Computed values

According to PBE+D2, a neutral zirconium self-interstitial in ZrTiCSe (R3m) (28-site supercell) has a density of states within about 0.4 eV of the Fermi level of 0.445 states/eV per atom.
At the DFT-PBEsol level, the (110) surface of double perovskite Ba2CaMoO6 (11.8 Å slab) shows an ionization potential of 4.96 eV.
According to DFT-r2SCAN, the (001) surface of MgCuAl2 (Cmcm) (14.2 Å slab) has a density of states within about 0.2 eV of the Fermi level of 0.323 states/eV per atom.
At the DFT-r2SCAN level, the (010) surface of α-PbF2 (Pnma) (9.6 Å film) shows an electron affinity of 1.60 eV.
According to DFT-r2SCAN, the (100) surface of InGa2As3 (I-4m2) (10.4 Å slab) has a surface energy of 0.65 J/m².
According to BLYP+D3(BJ), a nitrogen dopant on a carbon site in SnSi2CGe2 (P3m1) (1 out of 4) (remark: doubtful: it includes the strain energy of another functional's geometry) has a substitution energy of -1.05 eV.
According to PBE+D3(BJ), AgAu (P4/mmm) has a density of states within about 0.4 eV of the Fermi level of 0.264 states/eV per atom and an energy of mixing from Au and Ag in the Fm-3m structure of -63.04 meV/atom.
At the DFT-PBE level, Hf4N3 (Fmmm) shows a volume of 13.3 Å³ per atom.